First-principles data

| Formula | Space group | Case | Functional | Remark | Result |
|---|---|---|---|---|---|
| AuBiO2 | C2/m | - | HSE06 | - | calculated VBM–CBM gap 1.75 eV |
| Al8As7Sb | I-42m | - | SOGGA | - | average volume per atom 23.5 Å³ per atom |
| PtMoSe4 | C2/m | - | GFN1-xTB (tight binding) | doubtful: it relaxed to a cell whose proportions differ from the given one's by over 8% | average volume per atom 19.6 Å³ per atom |
| Ta4IrCu3 | Pmmm | under uniaxial strain of +1.5% in the [010] direction | r2SCAN | - | N(E) within ~0.2 eV of E_F 0.725 states/eV per atom; E(ε) − E(0) 0.814 meV/atom; axial stress under uniaxial loading (tensile positive) 1.414 GPa |